Simulation summary

iron monoboride (FeB) [Cmcm]
functional: r²SCAN
magnetization M: 0.96 μB/atom
experiment: FeB (FeB type, Pnma): saturation moment per atom 0.56 μB (bulk magnetic measurements)

Be8Cd8Ge16AsP31 [P1], (1-10) surface
functional: r²SCAN
surface energy: 0.84 J/m^2

Ti2Ni3Si [P63/mmc]
functional: r²SCAN
bulk modulus B$_{0}$: 197 GPa

ordered Mg$_{0.5}$Zn$_{0.5}$SiSb$_{0.0625}$As$_{1.9375}$ [P1]
functional: r2SCANh
calculated electronic band gap: 1.89 eV

LuAP perovskite
functional: r²SCAN
self-trapped electron level depth: 1.84 eV
energy gain on self-trapping of an excess electron: 0.50 eV

MnPt$_{2}$Sc [P4/mmm]
functional: r²SCAN
largest site-resolved magnetic moment: 4.02 μ_B
J$_{s}$: 0.00 T
magnitude of the spin polarisation P at the Fermi energy: 0.00 %
energy of the lowest non-ferromagnetic order relative to the ferromagnetic state: -91 meV per magnetic atom

B$_{4}$Co$_{5}$Mg$_{2}$ [Fmmm]
functional: r²SCAN
bulk modulus B$_{0}$: 183 GPa

lead(IV) bromide (PbBr$_{4}$) [P2$_{1}$/c]
functional: r2SCAN+rVV10
E$_{f}$: -0.49 eV per atom

Al$_{22}$Mg$_{7}$O$_{40}$ [Cm]
functional: r²SCAN
volume: 9.4 Å3/atom

HfO$_{4}$Sr$_{2}$ [P4$_{2}$/ncm], Cu on the Hf site
functional: r2SCAN, against HSE06's band edges
donor energy level below the bottom of the conduction band: 4.68 eV
acceptor level above the VBM: 1.21 eV
deepest defect level measured from the nearest band edge: 2.63 eV

Co$_{6}$O$_{19}$Sr$_{7}$ [P2/c]
functional: r²SCAN
density: 5.55 g/cm³
decomposition energy (negative if stable): 10 meV/atom
cohesive energy (E$_{coh}$): 5.05 eV per atom

InNi$_{2}$Tb [Pmma]
functional: r2SCAN, from the Fermi surface
average unscreened plasma frequency: 3.99 eV

Y6GaSe5 [C2/m]
functional: r2SCAN+rVV10
volume: 24.1 Å3/atom

LiPb$_{3}$ [I4/mmm], (110) slab
functional: r²SCAN
work function Φ: 3.64 eV

La$_{8}$O$_{26}$PbSi$_{6}$Sr [P3], gap: HSE06, wavelength: 589, thickness: 500
functional: r2SCAN with independent particles and HSE06's gap, where absorption reaches 1 per μm
remark: by direct transitions alone, 0.13 eV above the indirect gap
threshold energy hν for an absorption coefficient of 1 per micron: 6.21 eV

Pt2Cu7 [Fmmm]
functional: RPBE
remark: +0.61 eV on another face
ΔE_O (RPBE): 1.278 eV

AuBaGe$_{3}$Sr [Fmmm], neutral Au monovacancy
functional: r2SCAN with the RPA's correction
RPA-corrected E$_{f}$(V_Au): 1.33 eV

B$_{2}$GeMo$_{5}$ [I4/mcm]
functional: the RPA on the rivals' mixture (on r2SCAN's orbitals)
E$_{RPA}$(compound) − E$_{RPA}$(competing phases): 14 meV/atom

Y2ReAl3 [P63/mmc]
functional: r²SCAN
Wulff shape elongation: 1.34
particle flatness (Wulff model): 1
fractional area of the dominant set of symmetry-equivalent faces on the Wulff polyhedron: 35 %
mean specific surface energy of the Wulff polyhedron: 1.58 J/m^2
formation energy of a 5 nm nanoparticle: -0.266 eV per atom
Wulff shape sphericity Ψ: 0.96

Al$_{3}$Er$_{2}$Os [P6$_{3}$/mmc]
functional: r²SCAN
density: 9.02 g/cm³
decomposition energy (negative if stable): -114 meV/atom
DOS at the Fermi level: 0.53 per eV per atom

PtTe$_{4}$Th$_{4}$ [P4/mcc]
functional: r²SCAN
density: 9.06 g/cm³
decomposition energy (negative if stable): 188 meV/atom
cohesive energy (E$_{coh}$): 5.46 eV per atom
DOS at the Fermi level: 0.73 per eV per atom

TlSb [P63mc]
functional: r2SCAN+rVV10
bulk modulus B$_{0}$: 38 GPa

Cd$_{4}$Sn$_{2}$Sr [P4$_{2}$/mnm]
functional: r²SCAN
E$_{f}$: -0.23 eV per atom

Ir$_{7}$Ni$_{3}$ [C2/m]
functional: r²SCAN
largest site-resolved magnetic moment: 0.84 μ_B
J$_{s}$: 0.43 T
magnitude of the spin polarisation P at the Fermi energy: 10 %
energy of the lowest non-ferromagnetic order relative to the ferromagnetic state: 25 meV per magnetic atom